Calculated properties

a mean-field microkinetic model on r2SCAN+rVV10//rev-vdW-DF2 (worse than guessing on published processes) predicts that thermal ALD of W on W(110) using WBr₅ and SiH₄ (doses: 10 Pa for 2 s then 100 Pa for 10 s, with 5 s purges) (remark: this model missed its lab check; self-limited growth, with solid WSi2 favoured) has a net growth per cycle (GPC) of W at 100 °C of 3.4 atoms/nm².